DFT results

1. Ir [Fm-3m], Ti-O pair (Ti on Ir's site and O off-centre on a vacant Ir site), 108-site supercell, 4.29 Å apart, on lattice sites 4.72 Å apart, sharing 1 host neighbour, O beside 3 Ir: r2SCAN minimum O-Ir distance 2.00 Å, off-centre shift of oxygen relative to its lattice site 1.12 Å
2. anatase titanium dioxide [I4₁/amd, No. 141], Clᵢ diffusion, path: the lowest for long-range travel within one plane, charge -1: PBEsol (remark: a rival form or path lies close; not checked against measurements) ΔVm (> 0 if the migration barrier rises under compression) -4.8 Å3, strain derivative of the migration barrier for biaxial strain in the (001) plane (tensile positive) -62 meV/%, lower limit over orientations of the slope of hopping barrier versus tensile strain, uniaxial loading along [100] -75 meV/%, highest change in migration barrier per unit tensile strain over all orientations, uniaxial stress along [100] 24 meV/%
3. C [Fd-3m], vacancy of C next to a vacancy of C, in its lowest form at each charge: HSE06 (remark: the spin is unsure; it may have changed its form) ΔEf at -2% biaxial strain in the (001) plane, lowest-energy defect orientation, q = 0 -533 meV
4. single Cu adatom at an A-type step on Cu(111) with Sn in every other edge site: PBEsol (remark: the adatom is metastable, as it's lower once it enters or rearranges the surface; the added element's arrangement is assumed) step attachment energy at the ascending step edge, relative to the terrace (negative if bound to the step) -0.671 eV
5. Pt5GaP [P4/mmm], r2SCAN structure: HSE06 + Boltzmann transport with a constant mean free path (remark: the same calculation in r2SCAN missed its lab check; the lattice has imaginary phonons at 295 K in one or more functionals) apparent carrier density 1/(e·abs(⟨RH⟩)) at 295 K 0.736 ×10²² cm⁻³, Hall-effect mobility at 295 K per nm of carrier mean free path 1.97 cm² V⁻¹ s⁻¹
6. amorphous form of InGaZnO₄, In atom (neighbours O at 2.06, 2.12, 2.15, 2.20 and 2.31 Å; nearest metal In at 3.27 Å; 4.99 Å from the defect) at an O vacancy (charge +1; the missing O was bonded to 1 In and 3 Zn; nearest metals Zn at 1.9 Å, Zn at 2.0 Å, In at 2.2 Å, Zn at 2.4 Å and Ga at 3.4 Å): HSE06 on r2SCAN geometries (remark: not checked against measurements; a learned potential made the glass; it may ionize in a larger cell; this method's Ga and In couplings were 30 to 70% too small in two measured radicals; the isotropic part lacks core polarization; this form is never the stable one in HSE06) isotropic hyperfine constant A_iso of ¹¹⁵In 233 MHz, smallest-magnitude eigenvalue of the In-115 hyperfine matrix 230 MHz, ¹¹⁵In HFCC (intermediate-magnitude principal component) 231 MHz, principal hyperfine parameter Aii of ¹¹⁵In (largest in magnitude) 238 MHz
7. single silicon atom adsorbed on the Hf/Si-terminated (101) face of Hf₂Si in the CuAl₂ structure, ideal cut, lowest-energy termination: RPBE (remark: not checked against measurements; this ideal face wouldn't be stable in equilibrium) E_f,eff (300 °C, stoichiometric bulk reference) -0.93 eV
8. a-Si₃N₄ surface bearing 4.3 NH₂ groups and 4.3 NH groups per nm², reaction [C5H7O2]* + Hf(NEtMe)4 → NEtMe* + [C5H7O2]Hf(NEtMe)3 (Hf(NEtMe)4 = tetrakis(ethylmethylamido)hafnium) at a full inhibitor layer of acetylacetone (enol) (bound by Hacac + NH2* → C5H7O2* + NH3; 3.4 per nm²), less one molecule per cell,, 1.16 nm² cell, gas at 10 Pa: transition-state theory on rev-vdW-DF2//r2SCAN+rVV10 (remark: not checked against measurements; crowded by its periodic images; from a constrained structure, not a true saddle; its edge-sharing tetrahedra may be unusually reactive; one patch of a glass that a learned potential made; the slab has a lower form; with estimated vibrations) common logarithm of the forward reaction rate coefficient (per second, from the adsorbed state) at 250 °C -26.0
9. bare NiAl(110), surface Al atom (bonded to 6 Ni and 3 Al, and to 2 O of the adsorbate; 0.1 Å above the adsorbate-free surface's top heavy atom) beside reacted H2O2 (split into 2 × OH (on Al and Ni)), coverage 1.08 per nm²: r2SCAN ΔSCF on r2SCAN+rVV10 geometries (remark: its lab check passed, but had no case like this; other products may be lower) EB(Al 2p3/2) − EB(substrate Al 2p3/2) 1.21 eV, initial-state contribution to the Al 2p3/2 core-level shift relative to the substrate peak 1.08 eV, Al 2p3/2 core-level shift from the substrate line (final-state part only) 0.13 eV
10. amorphous form of Ga₂O₃, Ga atom (neighbours O at 1.84, 1.88, 1.92 and 1.99 Å; nearest metal Ga at 2.72 Å; 1.82 Å from the defect) at an O vacancy holding one H (charge 0; as H on metal; the missing O was bonded to 3 Ga; nearest metals Ga at 1.8 Å, Ga at 1.8 Å, Ga at 2.5 Å, Ga at 3.1 Å and Ga at 3.4 Å): HSE06 on r2SCAN geometries (remark: a learned potential made the glass; this form is never the stable one in HSE06) spin-up minus spin-down s-electron count in the atomic PAW sphere 0.018 electrons, l = 1 projected spin population in the atom's PAW augmentation sphere 0.027 electrons, d-projected spin population within the atomic PAW sphere 0.011 electrons
11. amorphous indium gallium zinc oxide with an atomic ratio of In:Ga:Zn = 1:1:4, O atom (bonded to 3 In and 1 Ga; to 2 In, 1 Ga and 1 Zn without the defect; 3.10 Å from the defect) at an O vacancy holding one H (charge -1; as H on metal; the missing O was bonded to 1 In and 3 Zn; nearest metals Ga at 1.5 Å, In at 1.8 Å, Zn at 2.5 Å, Zn at 2.6 Å and Zn at 3.3 Å): LAK on r2SCAN geometries (remark: such values missed their lab check; a learned potential made the glass; metals trap two of the electrons, and in HSE06 such forms are almost never as stable as charge +1) ¹⁷O QCC (C_Q) -3.67 MHz
12. H–Si(110) (every top-layer Si singly H-terminated), reaction Si-H* + SnCl4 → Si-Cl* + SnHCl3, 1.25 nm² cell: r2SCAN+rVV10 d_Si-Cl (new bond, product state) 2.09 Å